| Formula | Symmetry | System | Functional | Remark | Electron affinity (EA) [eV] |
|---|---|---|---|---|---|
| ordered Sc0.5Al0.5N | R3m | (11-20) surface plane, d_slab = 11.5 Å | GGA-PBE | - | 2.23 |
| SnSSe | - | ultrathin sheet | rev-vdW-DF2 | doubtful | 5.45 |
| β-Ge3N4 | P63/m | (0001) surface, 7.7 Å film | HSE06@PBE | - | 4.74 |
| 3R-MoSe2 | R3m | ultrathin sheet, 3-layer stack | PBE+D3(BJ) | doubtful | 4.07 |